{"formula": "C15 Laves phase BaPt2", "case": "hydrogen interstitial (H_{i})", "xc": "r2SCAN+rVV10", "binding energy of a single interstitial H atom [eV]": -0.29, "relaxation volume Ω_rel of an interstitial hydrogen atom [Å^3]": 7.1, "difference in total cell magnetic moment (with minus without one interstitial H atom) [Bohr magnetons]": 0.00}